Crystal	Symmetry	Case	Theory	Calculated smallest direct gap [eV]	experiment
copper aluminum telluride (CuAlTe2)	I-42d	(001) biaxial strain, ε = -3%	B3LYP	2.588	unstrained CuAlTe2 (I-42d): band gap 2.06 eV
SrPtH4	Immm	applied [001]–[100] shear of +2.25%	LDA	1.768	-